Simulation summary

- MgSnTeO6 (P-31c), at 600 K: r²SCAN a-axis lattice thermal conductivity of a single 100 nm grain 6.0 W/m·K, grain-interior phonon thermal conductivity parallel to b at 100 nm grain size 6.0 W/m·K, c-axis lattice thermal conductivity of a single 100 nm grain 7.7 W/m·K
- trigonal Pt2CoO6 (P-31m): r2SCAN+U (remark: without LO-TO splitting) highest phonon wavenumber at q = 0 (without LO–TO splitting) 631 cm⁻¹
- rhombohedral AlGaSb2 (R3m): r2SCAN + SOC (remark: The undoped crystal's own electrons and holes change the coefficient by 10 μV/K or more up to 10¹⁸ per cm³ at 600 K and up to 10¹⁹ at 900 K, and the second set's often at heavier doping and lower temperature too. Those values hang on the gap, and on giving electrons and holes the same relaxation time. r2SCAN usually makes a gap too narrow. HSE06 gives these bands a gap of 0.81 eV) intrinsic Saa(300 K) -591 μV/K, intrinsic Saa(600 K) -304 μV/K, intrinsic Saa(900 K) -213 μV/K, intrinsic c-axis thermopower at 300 K -397 μV/K, intrinsic c-axis thermopower at 600 K -140 μV/K, intrinsic c-axis thermopower at 900 K -93 μV/K
- orthorhombic SnAg2TeS2 (Cmc2_1): r2SCAN+rVV10 vibrational Helmholtz free energy at 50 K 24 meV atom⁻¹, vibrational Helmholtz free energy at 100 K 16 meV atom⁻¹, vibrational Helmholtz free energy at 200 K -13 meV atom⁻¹, vibrational Helmholtz free energy at 298 K -53 meV atom⁻¹, vibrational Helmholtz free energy at 600 K -219 meV atom⁻¹, vibrational Helmholtz free energy at 1000 K -498 meV atom⁻¹
- Mn(OH)Cl (Pnma): r2SCAN+U+rVV10 nearest-neighbour bond length d(O–H) 0.97 Å, nearest-neighbour bond length d(Mn–O) 2.13 Å, nearest-neighbour bond length d(Mn–Cl) 2.54 Å
- tetragonal TiAlN2 (P4/mmm): r²SCAN root mean square atomic displacement (Al, ∥ c, 298 K) 0.067 Å, root-mean-square displacement of aluminum perpendicular to the c axis at 298 K 0.060 Å, root mean square atomic displacement (Ti, ∥ c, 298 K) 0.053 Å, root-mean-square displacement of titanium perpendicular to the c axis at 298 K 0.053 Å, root mean square atomic displacement (N, ∥ c, 298 K) 0.060 Å, root-mean-square displacement of nitrogen perpendicular to the c axis at 298 K 0.056 Å
- RbVBr3 (P63cm): r2SCAN+U+rVV10 mean on-site force constant Φii of Rb 15 N/m, mean on-site force constant Φii of V 134 N/m, mean on-site force constant Φii of Br 65 N/m
- trigonal ZnAgLaAs2 (P3m1), negative charge carriers (e⁻): r2SCAN + SOC (remark: The undoped crystal's own electrons and holes change the coefficient by 10 μV/K or more up to 10¹⁸ per cm³ at 600 K and up to 10¹⁹ at 900 K, and the second set's often at heavier doping and lower temperature too. Those values hang on the gap, and on giving electrons and holes the same relaxation time. r2SCAN usually makes a gap too narrow. HSE06 gives these bands a gap of 0.71 eV) Seebeck coefficient S at T = 900 K and doping concentration 1e+18 cm⁻³ -45 μV/K, Seebeck coefficient S at T = 900 K and doping concentration 1e+19 cm⁻³ -404 μV/K, Seebeck coefficient S at T = 900 K and doping concentration 1e+20 cm⁻³ -321 μV/K, Seebeck coefficient S at T = 900 K and doping concentration 1e+21 cm⁻³ -160 μV/K